Relaxed structures from a DFT study of these cases:
- ZrCl4 adsorbed on a full inhibitor layer of (dimethylamino)trimethylsilane (bound by SiMe3(NMe2) + H* → SiC3H9* + C2H7N; 2.5 per nm²) on amorphous HfO2 with 6.7 OH per nm²
- the reaction O-H* + ZrCl4 → O-ZrCl3* + HCl at a full inhibitor layer of (dimethylamino)trimethylsilane (bound by SiMe3(NMe2) + H* → SiC3H9* + C2H7N; 2.5 per nm²) on amorphous HfO2 with 6.7 OH per nm²
- the reaction O-[C3H9Si]* + ZrCl4 → O-ZrCl3* + [C3H9Si]Cl at a full inhibitor layer of (dimethylamino)trimethylsilane (bound by SiMe3(NMe2) + H* → SiC3H9* + C2H7N; 2.5 per nm²) on amorphous HfO2 with 6.7 OH per nm²
- ZrCl4 adsorbed on a full inhibitor layer of (dimethylamino)trimethylsilane (bound by SiMe3(NMe2) + H* → SiC3H9* + C2H7N; 2.5 per nm²), less one molecule per cell, on amorphous HfO2 with 6.7 OH per nm²
- the reaction O-H* + ZrCl4 → O-ZrCl3* + HCl at a full inhibitor layer of (dimethylamino)trimethylsilane (bound by SiMe3(NMe2) + H* → SiC3H9* + C2H7N; 2.5 per nm²), less one molecule per cell, on amorphous HfO2 with 6.7 OH per nm²
- the reaction O-[C3H9Si]* + ZrCl4 → O-ZrCl3* + [C3H9Si]Cl at a full inhibitor layer of (dimethylamino)trimethylsilane (bound by SiMe3(NMe2) + H* → SiC3H9* + C2H7N; 2.5 per nm²), less one molecule per cell, on amorphous HfO2 with 6.7 OH per nm²

They can include metastable forms and reference structures, such as a clean host or a free molecule. Learned potentials proposed many of the starting structures, and made any amorphous part.

A slab (C9Cl4H38Hf28O63Si3Zr), relaxed in r2SCAN+rVV10 with the first 49 atoms held:
146
Lattice="11.0452 0 0 -0.3012 10.8186 0 0 0 32.5" pbc="T T F"
H 3.936 6.808 6
O 4.147 7.473 6.655
H 0.503 1.544 7.021
H 2.618 3.776 7.005
O 1.034 0.885 7.479
O 1.971 3.436 7.627
H 6.892 8.544 7.691
O 1.544 9.102 7.869
O 9.528 8.735 8.066
Hf 3.057 7.979 8.209
H 4.377 10.627 8.22
O 2.018 6.307 8.3
O 4.565 9.685 8.312
O 6.901 8.257 8.61
Hf -0.088 9.996 8.559
O 10.165 4.413 8.75
Hf 2.333 1.742 8.914
O 4.261 1.958 8.916
Hf 1.026 4.792 8.981
H 6.879 6.044 8.958
O 9.872 0.572 9.287
O 6.962 5.309 9.578
O 7.571 2.533 9.751
Hf 8.725 8.243 9.782
O 1.72 0.124 9.932
Hf 5.617 9.168 10.042
O 1.548 3.061 10.13
Hf 8.717 4.309 10.109
O 3.958 7.954 10.117
Hf 5.618 2.347 10.356
O 9.403 6.454 10.389
O 10.53 9.066 10.431
O 5.564 0.263 10.567
Hf 8.797 1.012 10.78
O 7.66 9.826 10.836
O 0.983 5.385 10.872
O 5.046 4.194 10.951
O 6.887 7.56 10.973
O 9.74 2.813 11.216
Hf 6.206 5.764 11.69
O 1.466 8.172 11.661
Hf 0.733 10.249 11.7
Hf -0.152 6.857 11.828
Hf 0.517 3.438 11.92
O 7.726 4.499 11.956
O 4.279 2.079 12.061
O 6.846 1.814 12.203
Hf 3.387 7.977 12.179
O 5.192 9.052 12.168
O 9.977 0.168 12.256
O 0.998 1.487 12.349
O 4.163 6.126 12.352
O 10.281 5.052 12.588
O 2.787 10.237 12.58
Hf 5.195 0.322 12.65
Hf 4.033 3.948 12.815
O 9.396 8.105 12.8
Hf 7.356 8.685 12.758
O 2.059 4.038 13.186
O 6.73 6.883 13.475
O 6.715 10.462 13.499
Hf 7.466 3.152 13.592
O 5.793 4.322 13.598
O 0.456 9.871 13.771
O 0.385 6.886 13.935
Hf 10.758 1.055 13.99
O -0.082 3.139 14.166
O 2.879 8.13 14.153
O 8.832 1.732 14.329
O 4.523 0.016 14.572
Hf 10.211 5.133 14.568
Hf 10.074 8.597 14.732
Hf 2.305 10.11 14.731
O 3.825 2.781 14.801
O 6.449 1.886 14.887
O 8.275 4.67 14.855
O 7.917 8.75 14.857
H 5.684 4.909 15.018
O 1.508 1.235 15.075
Hf 1.856 3.299 15.125
Hf 7.862 0.158 15.189
O 3.268 5.282 15.201
Hf 1.938 6.752 15.306
Hf 7.435 6.643 15.403
O 9.588 10.515 15.377
O 9.471 6.824 15.577
O 0.745 4.983 15.758
O 5.815 5.356 15.916
Hf 4.837 1.496 15.951
O 1.034 8.583 16.051
O 3.282 0.186 16.667
O 6.594 0.317 16.853
Cl 3.912 8.16 16.868
Hf 4.145 4.947 17.043
O 6.958 7.418 17.129
H 2.533 0.481 17.206
O 2.558 3.503 17.208
H -0.015 1.936 17.342
O 5.129 3.071 17.377
O 2.153 6.266 17.467
H 1.419 5.65 17.615
H 6.17 7.232 17.648
H 6.041 3.196 17.671
H 10.556 3.573 17.879
H 9.118 10.404 17.878
H 8.16 8.91 17.988
Zr 1.592 8.336 18.12
C 0.038 2.656 18.165
H 7.597 4.48 18.22
C 8.32 9.896 18.425
Si 7.075 0.083 18.457
H 8.17 2.314 18.509
Cl 10.604 7.19 18.624
Cl 0.601 10.455 18.627
Si 1.78 3.113 18.661
O 4.924 5.66 18.685
H 8.233 5.969 18.876
H 3.225 1.06 18.985
H 10.545 2.213 19.006
C 7.691 5.061 19.142
H 5.105 9.18 19.094
C 7.514 1.746 19.173
H 6.647 2.358 19.421
H 8.7 9.755 19.441
C 5.384 10.177 19.427
H 4.494 10.805 19.367
C 2.861 1.901 19.565
H 0.874 5.249 19.675
H 8.309 4.485 19.835
H 3.726 2.468 19.918
C 1.677 4.537 19.858
Si 6.048 5.559 19.9
H 2.61 5.098 19.953
H 8.066 1.601 20.107
H 6.798 7.908 20.076
Cl 2.699 8.144 20.227
H 2.349 1.495 20.439
H 5.657 10.111 20.484
C 6.331 7.187 20.748
H 5.352 3.322 20.826
H 1.482 4.082 20.836
H 5.414 7.622 21.147
C 5.454 4.345 21.189
H 4.487 4.655 21.593
H 7.024 7.024 21.58
H 6.164 4.322 22.02

A slab (C9Cl4H38Hf28O63Si3Zr), relaxed in r2SCAN+rVV10 with the first 49 atoms held:
146
Lattice="11.0452 0 0 -0.3012 10.8186 0 0 0 32.5" pbc="T T F"
H 3.936 6.808 6
O 4.147 7.473 6.655
H 0.503 1.544 7.021
H 2.618 3.776 7.005
O 1.034 0.885 7.479
O 1.971 3.436 7.627
H 6.892 8.544 7.691
O 1.544 9.102 7.869
O 9.528 8.735 8.066
Hf 3.057 7.979 8.209
H 4.377 10.627 8.22
O 2.018 6.307 8.3
O 4.565 9.685 8.312
O 6.901 8.257 8.61
Hf -0.088 9.996 8.559
O 10.165 4.413 8.75
Hf 2.333 1.742 8.914
O 4.261 1.958 8.916
Hf 1.026 4.792 8.981
H 6.879 6.044 8.958
O 9.872 0.572 9.287
O 6.962 5.309 9.578
O 7.571 2.533 9.751
Hf 8.725 8.243 9.782
O 1.72 0.124 9.932
Hf 5.617 9.168 10.042
O 1.548 3.061 10.13
Hf 8.717 4.309 10.109
O 3.958 7.954 10.117
Hf 5.618 2.347 10.356
O 9.403 6.454 10.389
O 10.53 9.066 10.431
O 5.564 0.263 10.567
Hf 8.797 1.012 10.78
O 7.66 9.826 10.836
O 0.983 5.385 10.872
O 5.046 4.194 10.951
O 6.887 7.56 10.973
O 9.74 2.813 11.216
Hf 6.206 5.764 11.69
O 1.466 8.172 11.661
Hf 0.733 10.249 11.7
Hf -0.152 6.857 11.828
Hf 0.517 3.438 11.92
O 7.726 4.499 11.956
O 4.279 2.079 12.061
O 6.846 1.814 12.203
Hf 3.387 7.977 12.179
O 5.192 9.052 12.168
O 9.964 0.193 12.256
O 0.993 1.497 12.34
O 4.176 6.128 12.347
Hf 5.18 0.312 12.645
O 10.312 5.047 12.631
O 2.79 10.194 12.564
Hf 4.034 3.949 12.815
O 9.394 8.113 12.835
Hf 7.375 8.685 12.761
O 2.066 4.029 13.165
O 6.757 6.879 13.458
O 6.735 10.462 13.497
Hf 7.458 3.165 13.572
O 5.789 4.357 13.622
O 0.44 9.906 13.718
O 0.386 6.873 13.944
Hf 10.778 1.075 13.984
O -0.045 3.154 14.232
O 3.011 8.088 14.241
O 8.845 1.787 14.328
O 4.512 0.03 14.547
Hf 10.266 5.134 14.634
O 3.856 2.773 14.748
O 8.253 4.822 14.669
Hf 2.261 10.092 14.736
Hf 10.165 8.612 14.766
O 6.46 1.892 14.899
H 5.654 5.097 14.927
O 1.578 1.218 15.027
O 7.851 8.7 14.957
Hf 1.899 3.335 15.117
Hf 7.858 0.205 15.169
O 3.248 5.209 15.207
Hf 7.507 6.628 15.337
O 9.572 10.518 15.31
Hf 1.915 6.827 15.399
O 9.515 6.844 15.66
O 0.837 5.033 15.812
O 5.784 5.555 15.846
O 1.004 8.668 15.843
Hf 4.814 1.487 15.924
O 3.098 10.799 16.658
O 6.535 0.273 16.801
H 10.832 2.153 17.015
Hf 4.198 4.918 16.974
O 2.69 3.325 17.196
O 2.958 6.648 17.23
H 0.651 0.646 17.338
O 5.285 3.088 17.302
H 2.807 0.044 17.412
Cl 9.232 4.139 17.369
H 6.217 3.203 17.529
H 9.323 0.097 17.622
O 7.406 6.747 17.558
H 8.576 9.208 17.671
C 0.386 1.618 17.755
H 6.525 6.482 17.942
H 2.909 7.165 18.039
C 8.459 10.166 18.183
Si 1.827 2.578 18.44
Cl 0.02 7.117 18.424
Si 6.687 10.695 18.365
H 5.606 8.461 18.494
H 10.768 1.455 18.611
O 5.083 5.722 18.647
Zr 8.931 6.175 18.814
H 4.465 9.774 18.79
C 5.483 9.427 18.988
H 3.913 1.27 19.09
H 7.663 2.153 19.08
H 0.762 4.697 19.054
H 8.949 10.074 19.152
H 2.438 0.319 19.314
C 2.866 1.324 19.393
C 6.976 1.386 19.451
H 5.993 1.841 19.571
C 1.179 3.857 19.608
H 2.186 6.384 19.79
H 4.122 3.34 20.072
H 3.206 7.796 20.122
H 5.593 9.275 20.062
H 0.371 3.424 20.204
H 1.932 4.235 20.297
Si 4.623 5.783 20.25
H 7.328 1.109 20.45
C 3.022 6.748 20.384
Cl 8.487 7.869 20.448
H 2.861 1.571 20.456
Cl 8.609 4.553 20.538
C 4.51 4.013 20.833
H 5.521 3.674 21.076
H 2.686 6.75 21.425
H 5.871 7.667 21.373
C 5.724 6.599 21.504
H 6.697 6.129 21.623
H 3.899 3.902 21.732
H 5.177 6.457 22.444

A slab (C9H38Hf28O63Si3), relaxed in r2SCAN+rVV10 with the first 49 atoms held:
141
Lattice="11.0452 0 0 -0.3012 10.8186 0 0 0 30" pbc="T T F"
H 3.936 6.808 6
O 4.147 7.473 6.655
H 0.503 1.544 7.021
H 2.618 3.776 7.005
O 1.034 0.885 7.479
O 1.971 3.436 7.627
H 6.892 8.544 7.691
O 1.544 9.102 7.87
O 9.528 8.735 8.066
Hf 3.057 7.979 8.209
H 4.377 10.627 8.22
O 2.018 6.307 8.3
O 4.565 9.685 8.312
O 6.901 8.257 8.61
Hf -0.088 9.996 8.559
O 10.165 4.413 8.75
Hf 2.333 1.742 8.914
O 4.261 1.958 8.916
Hf 1.026 4.792 8.981
H 6.879 6.044 8.958
O 9.872 0.572 9.287
O 6.962 5.309 9.578
O 7.571 2.533 9.751
Hf 8.725 8.243 9.782
O 1.72 0.124 9.932
Hf 5.617 9.168 10.042
O 1.548 3.061 10.13
Hf 8.717 4.309 10.109
O 3.958 7.954 10.117
Hf 5.618 2.347 10.356
O 9.403 6.454 10.389
O 10.53 9.066 10.431
O 5.564 0.263 10.567
Hf 8.797 1.012 10.78
O 7.66 9.826 10.836
O 0.983 5.385 10.872
O 5.046 4.194 10.951
O 6.887 7.56 10.973
O 9.74 2.813 11.216
Hf 6.206 5.764 11.69
O 1.466 8.172 11.661
Hf 0.733 10.249 11.7
Hf -0.152 6.857 11.828
Hf 0.517 3.438 11.92
O 7.726 4.499 11.956
O 4.279 2.079 12.061
O 6.846 1.814 12.203
Hf 3.387 7.977 12.179
O 5.192 9.052 12.168
O 9.961 0.182 12.264
O 0.993 1.492 12.35
O 4.172 6.122 12.346
Hf 5.175 0.304 12.643
O 10.288 5.045 12.597
O 2.785 10.195 12.567
Hf 4.037 3.957 12.811
O 9.404 8.103 12.798
Hf 7.379 8.695 12.752
O 2.068 4.003 13.155
O 6.738 6.892 13.468
O 6.707 10.463 13.494
Hf 7.49 3.144 13.582
O 5.809 4.311 13.587
O 0.44 9.914 13.733
O 0.383 6.883 13.922
Hf 10.778 1.069 13.994
O -0.067 3.162 14.206
O 2.995 8.108 14.244
O 8.85 1.739 14.312
O 4.497 0.022 14.555
Hf 10.236 5.16 14.582
O 8.294 4.695 14.828
Hf 10.137 8.611 14.752
Hf 2.249 10.083 14.759
O 6.483 1.886 14.939
O 3.863 2.801 14.853
H 5.764 4.863 14.928
O 7.934 8.764 14.86
O 1.545 1.241 15.081
Hf 1.862 3.344 15.11
O 3.215 5.235 15.132
Hf 7.89 0.149 15.169
Hf 7.442 6.663 15.373
Hf 1.899 6.828 15.381
O 9.611 10.533 15.398
O 9.48 6.842 15.625
O 0.761 5.044 15.816
Hf 4.844 1.455 15.932
O 5.86 5.3 15.854
O 0.988 8.646 15.87
O 3.375 0.002 16.683
O 6.652 0.216 16.848
Hf 4.18 4.862 16.895
O 6.751 7.487 17.025
O 2.54 3.454 17.168
O 2.923 6.594 17.215
H -0.007 1.632 17.267
H 2.738 0.155 17.387
O 5.106 2.958 17.45
H 10.374 3.28 17.406
H 6.115 7.012 17.578
H 6.008 3.047 17.779
C 10.954 2.508 17.918
H 8.328 8.773 17.94
H 3.034 7.132 18.002
H 7.637 4.139 18.09
H 9.126 10.359 18.097
Si 6.685 10.583 18.425
Si 1.583 3.116 18.489
O 5.01 5.672 18.545
C 8.334 9.713 18.49
H 8.239 5.706 18.582
H 5.08 8.696 18.602
H 10.38 2.199 18.798
C 7.728 4.811 18.949
H 0.912 5.445 18.923
H 4.319 10.254 18.938
H 7.948 1.981 18.99
C 5.22 9.656 19.099
H 2.003 0.765 19.239
H 3.478 1.743 19.338
C 7.206 1.317 19.442
C 2.396 1.755 19.491
C 1.406 4.665 19.507
H 8.59 9.497 19.533
H 6.281 1.877 19.579
H 8.387 4.329 19.676
Si 6.102 5.35 19.728
H 2.379 5.047 19.831
H 6.955 7.643 20.113
H 5.322 9.486 20.172
H 7.572 1.057 20.439
H 4.869 3.27 20.356
H 0.809 4.475 20.402
H 2.218 1.896 20.56
C 6.498 6.87 20.732
C 5.357 4.086 20.89
H 5.607 7.289 21.206
H 4.594 4.572 21.505
H 7.207 6.613 21.525
H 6.099 3.653 21.564

A slab (C9Cl4H38Hf28O63Si3Zr), relaxed in r2SCAN+rVV10 with the first 49 atoms held:
146
Lattice="11.0452 0 0 -0.3012 10.8186 0 0 0 32.5" pbc="T T F"
H 3.936 6.808 6
O 4.147 7.473 6.655
H 0.503 1.544 7.021
H 2.618 3.776 7.005
O 1.034 0.885 7.479
O 1.971 3.436 7.627
H 6.892 8.544 7.691
O 1.544 9.102 7.869
O 9.528 8.735 8.066
Hf 3.057 7.979 8.209
H 4.377 10.627 8.22
O 2.018 6.307 8.3
O 4.565 9.685 8.312
O 6.901 8.257 8.61
Hf -0.088 9.996 8.559
O 10.165 4.413 8.75
Hf 2.333 1.742 8.914
O 4.261 1.958 8.916
Hf 1.026 4.792 8.981
H 6.879 6.044 8.958
O 9.872 0.572 9.287
O 6.962 5.309 9.578
O 7.571 2.533 9.751
Hf 8.725 8.243 9.782
O 1.72 0.124 9.932
Hf 5.617 9.168 10.042
O 1.548 3.061 10.13
Hf 8.717 4.309 10.109
O 3.958 7.954 10.117
Hf 5.618 2.347 10.356
O 9.403 6.454 10.389
O 10.53 9.066 10.431
O 5.564 0.263 10.567
Hf 8.797 1.012 10.78
O 7.66 9.826 10.836
O 0.983 5.385 10.872
O 5.046 4.194 10.951
O 6.887 7.56 10.973
O 9.74 2.813 11.216
Hf 6.206 5.764 11.69
O 1.466 8.172 11.661
Hf 0.733 10.249 11.7
Hf -0.152 6.857 11.828
Hf 0.517 3.438 11.92
O 7.726 4.499 11.956
O 4.279 2.079 12.061
O 6.846 1.814 12.203
Hf 3.387 7.977 12.179
O 5.192 9.052 12.168
O 9.967 0.183 12.272
O 4.162 6.123 12.339
O 0.997 1.484 12.364
O 10.285 5.047 12.593
O 2.783 10.219 12.563
Hf 5.204 0.334 12.661
Hf 4.027 3.954 12.832
O 9.373 8.11 12.8
Hf 7.325 8.674 12.766
O 2.045 4.029 13.163
O 6.732 6.874 13.466
O 6.712 10.455 13.528
Hf 7.452 3.168 13.588
O 5.795 4.331 13.609
O 0.44 9.865 13.754
O 0.355 6.911 13.923
Hf 10.764 1.066 14.006
O -0.072 3.144 14.198
O 2.988 8.099 14.177
O 8.826 1.754 14.36
O 4.506 0.023 14.579
Hf 10.243 5.129 14.57
O 3.814 2.709 14.743
Hf 10.061 8.602 14.687
Hf 2.299 10.094 14.674
O 6.417 1.88 14.857
O 8.289 4.714 14.86
O 7.908 8.714 14.891
H 5.57 5.094 14.989
O 1.535 1.212 15.093
Hf 1.89 3.314 15.131
O 3.278 5.177 15.104
Hf 7.862 0.181 15.208
Hf 1.98 6.686 15.276
Hf 7.471 6.632 15.425
O 9.58 10.507 15.361
O 9.55 6.841 15.647
O 0.777 5.012 15.763
Hf 4.84 1.509 15.949
O 5.726 5.552 15.868
O 1.257 8.645 15.986
O 2.931 10.816 16.769
O 6.642 0.448 16.889
Cl 4.74 8.645 17.003
H 2.432 0.438 17.114
Hf 4.12 5.089 17.076
O 2.608 3.555 17.167
O 2.67 6.676 17.194
H 10.036 6.965 17.235
H 0.075 1.932 17.304
O 5.152 3.139 17.274
O 7.365 7.054 17.321
H 6.058 3.269 17.582
H 10.541 3.55 17.814
H 6.546 7.041 17.828
Zr 2.385 8.674 17.778
H 9.118 10.302 17.905
C 0.08 2.673 18.11
H 7.99 8.944 18.088
H 8.302 2.503 18.228
Cl 10.618 7.208 18.404
Si 7.156 0.295 18.496
C 8.267 9.926 18.482
Si 1.791 3.218 18.611
Cl 0.699 10.317 18.573
H 7.878 4.725 18.721
O 5.044 5.602 18.723
H 3.137 1.129 19.015
C 7.737 1.988 19.008
H 10.621 2.201 18.955
H 6.899 2.621 19.311
H 1.069 5.503 19.268
H 5.058 9.689 19.529
H 8.65 9.774 19.496
H 4.996 0.597 19.641
C 2.828 2.012 19.566
C 1.707 4.727 19.676
C 7.754 5.196 19.696
H 8.352 6.108 19.672
C 5.493 10.673 19.67
H 8.393 1.922 19.88
H 3.721 2.548 19.898
H 2.69 5.165 19.864
Si 5.975 5.632 20.1
H 6.456 8.048 20.142
Cl 2.706 8.113 20.078
H 8.181 4.53 20.45
H 2.298 1.658 20.453
H 1.303 4.431 20.649
H 5.911 10.706 20.682
C 6.049 7.329 20.857
H 5.367 3.384 21.013
H 5.093 7.704 21.216
C 5.278 4.422 21.341
H 4.228 4.618 21.565
H 6.747 7.291 21.7
H 5.836 4.511 22.277

A slab (C9Cl3H37Hf28O63Si3Zr), relaxed in r2SCAN+rVV10 with the first 49 atoms held:
144
Lattice="11.0452 0 0 -0.3012 10.8186 0 0 0 32.5" pbc="T T F"
H 3.936 6.808 6
O 4.147 7.473 6.655
H 0.503 1.544 7.021
H 2.618 3.776 7.005
O 1.034 0.885 7.479
O 1.971 3.436 7.627
H 6.892 8.544 7.691
O 1.544 9.102 7.869
O 9.528 8.735 8.066
Hf 3.057 7.979 8.209
H 4.377 10.627 8.22
O 2.018 6.307 8.3
O 4.565 9.685 8.312
O 6.901 8.257 8.61
Hf -0.088 9.996 8.559
O 10.165 4.413 8.75
Hf 2.333 1.742 8.914
O 4.261 1.958 8.916
Hf 1.026 4.792 8.981
H 6.879 6.044 8.958
O 9.872 0.572 9.287
O 6.962 5.309 9.578
O 7.571 2.533 9.751
Hf 8.725 8.243 9.782
O 1.72 0.124 9.932
Hf 5.617 9.168 10.042
O 1.548 3.061 10.13
Hf 8.717 4.309 10.109
O 3.958 7.954 10.117
Hf 5.618 2.347 10.356
O 9.403 6.454 10.389
O 10.53 9.066 10.431
O 5.564 0.263 10.567
Hf 8.797 1.012 10.78
O 7.66 9.826 10.836
O 0.983 5.385 10.872
O 5.046 4.194 10.951
O 6.887 7.56 10.973
O 9.74 2.813 11.216
Hf 6.206 5.764 11.69
O 1.466 8.172 11.661
Hf 0.733 10.249 11.7
Hf -0.152 6.857 11.828
Hf 0.517 3.438 11.92
O 7.726 4.499 11.956
O 4.279 2.079 12.061
O 6.846 1.814 12.203
Hf 3.387 7.977 12.179
O 5.192 9.052 12.168
O 9.974 0.182 12.273
O 4.163 6.119 12.334
O 1 1.483 12.364
O 10.291 5.05 12.601
O 2.783 10.217 12.565
Hf 5.2 0.334 12.658
Hf 4.032 3.96 12.826
O 9.359 8.113 12.782
Hf 7.309 8.671 12.768
O 2.052 4.028 13.161
O 6.731 6.868 13.47
O 6.701 10.46 13.53
Hf 7.463 3.17 13.586
O 5.798 4.326 13.605
O 0.441 9.854 13.764
O 0.361 6.933 13.923
Hf 10.773 1.059 14.008
O -0.062 3.137 14.203
O 2.996 8.093 14.165
O 8.833 1.745 14.342
O 4.493 0.044 14.583
Hf 10.236 5.148 14.578
Hf 10.024 8.589 14.67
Hf 2.296 10.1 14.68
O 3.825 2.734 14.781
O 6.428 1.893 14.868
O 8.289 4.694 14.866
O 7.892 8.724 14.886
H 5.599 5.043 14.998
O 1.568 1.194 15.083
Hf 1.887 3.322 15.122
O 3.279 5.189 15.108
Hf 7.869 0.183 15.203
Hf 1.984 6.706 15.274
Hf 7.474 6.625 15.44
O 9.58 10.504 15.372
O 9.525 6.842 15.589
O 0.781 5.028 15.752
O 5.748 5.486 15.888
Hf 4.856 1.512 15.952
O 1.362 8.651 16.03
O 3.278 0.005 16.842
Cl 4.853 8.645 16.827
O 6.674 0.47 16.897
H 10.363 3.052 17.138
Hf 4.117 5.057 17.066
H 2.488 0.455 17.189
H 0.225 1.513 17.178
O 2.526 3.587 17.179
O 2.708 6.685 17.201
O 7.367 7.047 17.338
O 5.083 3.095 17.354
C -0.034 2.41 17.744
H 5.959 3.205 17.745
H 6.53 6.999 17.813
Zr 2.567 8.675 17.764
H 9.052 10.295 18.082
H 7.925 8.934 18.195
H 8.198 2.531 18.322
Si 1.43 3.344 18.441
H 0.32 5.555 18.404
Si 7.083 0.303 18.525
H 10.417 2.066 18.595
C 8.175 9.912 18.615
H 7.865 4.687 18.718
O 5.043 5.629 18.697
Cl 0.696 10.014 18.659
C 7.664 1.981 19.099
C 0.836 4.95 19.151
H 4.767 0.606 19.306
H 2.638 1.381 19.398
H 6.836 2.598 19.455
H 4.922 9.717 19.466
H 1.641 5.552 19.577
H 8.348 6.11 19.603
H 8.497 9.762 19.65
C 5.283 10.739 19.552
C 2.32 2.364 19.744
C 7.75 5.2 19.672
H 8.35 1.884 19.945
H 0.126 4.735 19.956
Cl 2.881 7.977 20.039
H 3.199 2.914 20.087
Si 5.972 5.66 20.074
H 6.386 8.095 20.103
H 8.174 4.566 20.454
H 5.824 0.089 20.606
H 1.673 2.198 20.61
C 6.097 7.35 20.848
H 5.226 3.432 20.935
C 5.221 4.464 21.296
H 5.188 7.69 21.339
H 4.187 4.739 21.516
H 6.902 7.313 21.588
H 5.777 4.483 22.237

A slab (C9H38Hf28O63Si3), relaxed in r2SCAN+rVV10 with the first 49 atoms held:
141
Lattice="11.0452 0 0 -0.3012 10.8186 0 0 0 30" pbc="T T F"
H 3.936 6.808 6
O 4.147 7.473 6.655
H 0.503 1.544 7.021
H 2.618 3.776 7.005
O 1.034 0.885 7.479
O 1.971 3.436 7.627
H 6.892 8.544 7.691
O 1.544 9.102 7.87
O 9.528 8.735 8.066
Hf 3.057 7.979 8.209
H 4.377 10.627 8.22
O 2.018 6.307 8.3
O 4.565 9.685 8.312
O 6.901 8.257 8.61
Hf -0.088 9.996 8.559
O 10.165 4.413 8.75
Hf 2.333 1.742 8.914
O 4.261 1.958 8.916
Hf 1.026 4.792 8.981
H 6.879 6.044 8.958
O 9.872 0.572 9.287
O 6.962 5.309 9.578
O 7.571 2.533 9.751
Hf 8.725 8.243 9.782
O 1.72 0.124 9.932
Hf 5.617 9.168 10.042
O 1.548 3.061 10.13
Hf 8.717 4.309 10.109
O 3.958 7.954 10.117
Hf 5.618 2.347 10.356
O 9.403 6.454 10.389
O 10.53 9.066 10.431
O 5.564 0.263 10.567
Hf 8.797 1.012 10.78
O 7.66 9.826 10.836
O 0.983 5.385 10.872
O 5.046 4.194 10.951
O 6.887 7.56 10.973
O 9.74 2.813 11.216
Hf 6.206 5.764 11.69
O 1.466 8.172 11.661
Hf 0.733 10.249 11.7
Hf -0.152 6.857 11.828
Hf 0.517 3.438 11.92
O 7.726 4.499 11.956
O 4.279 2.079 12.061
O 6.846 1.814 12.203
Hf 3.387 7.977 12.179
O 5.192 9.052 12.168
O 9.964 0.185 12.263
O 4.172 6.123 12.346
O 0.998 1.493 12.35
Hf 5.182 0.307 12.645
O 10.282 5.044 12.592
O 2.784 10.194 12.572
Hf 4.038 3.956 12.809
O 9.401 8.105 12.805
Hf 7.375 8.682 12.758
O 2.068 4.013 13.151
O 6.74 6.884 13.476
O 6.718 10.459 13.487
Hf 7.48 3.151 13.581
O 5.803 4.318 13.599
O 0.439 9.911 13.731
O 0.387 6.877 13.914
Hf 10.778 1.069 13.99
O -0.064 3.16 14.197
O 2.995 8.102 14.245
O 8.849 1.749 14.317
O 4.504 0.002 14.558
Hf 10.234 5.157 14.576
O 3.853 2.789 14.831
O 8.289 4.7 14.842
Hf 10.139 8.611 14.754
Hf 2.25 10.079 14.755
O 6.47 1.876 14.91
O 7.916 8.752 14.885
H 5.731 4.906 14.95
O 1.545 1.234 15.079
Hf 1.862 3.343 15.103
Hf 7.888 0.157 15.16
O 3.202 5.224 15.15
Hf 7.461 6.66 15.397
Hf 1.894 6.821 15.374
O 9.604 10.531 15.386
O 9.496 6.84 15.614
O 0.751 5.035 15.817
Hf 4.837 1.458 15.92
O 5.83 5.346 15.872
O 0.983 8.642 15.867
O 3.082 10.817 16.687
O 6.666 0.257 16.849
Hf 4.164 4.865 16.925
O 2.531 3.445 17.164
O 2.911 6.611 17.215
O 6.912 7.372 17.158
H 0.103 1.437 17.255
H 10.386 3.042 17.26
H 2.742 0.162 17.384
O 5.107 2.961 17.416
H 6.331 6.863 17.735
C -0.061 2.341 17.849
H 5.978 3.071 17.809
H 2.947 7.138 18.015
H 8.36 8.903 17.993
H 9.203 10.472 18.039
Si 6.759 10.73 18.433
Si 1.539 3.093 18.455
C 8.41 9.873 18.494
H 5.242 8.818 18.575
H 10.385 2.056 18.72
H 0.669 5.376 18.737
O 4.886 5.532 18.665
H 7.824 2.258 18.835
H 4.441 10.291 19.142
C 5.378 9.728 19.163
H 2.179 0.818 19.281
C 7.208 1.528 19.372
C 1.189 4.665 19.384
H 3.494 1.981 19.513
H 8.692 9.697 19.536
C 2.41 1.851 19.555
H 6.229 1.97 19.57
H 2.114 5.136 19.723
H 7.044 7.45 19.898
H 7.628 5.802 20.073
Si 5.163 5.841 20.25
H 5.583 9.45 20.199
H 7.685 1.361 20.342
H 0.569 4.478 20.264
H 3.716 7.893 20.251
C 6.892 6.519 20.447
H 2.1 1.969 20.597
C 3.894 7.05 20.921
H 5.807 3.559 21.019
H 4.055 3.779 21.089
H 2.936 6.564 21.119
C 5.015 4.272 21.256
H 7.116 6.705 21.501
H 4.242 7.468 21.87
H 5.087 4.499 22.323
